Simulation summary

tetragonal Zr₃Ru₂Cu in #123 by TM (remark: doubtful: it includes the strain energy of another functional's geometry) → ΔH_f -0.5 eV/atom
tetragonal BaPtCdGa₂ in #119, uniaxially strained by -0.75% along [110] by r²SCAN-L → density of electronic states g(E) within roughly 0.2 eV on either side of the Fermi level 0.642 states/eV per atom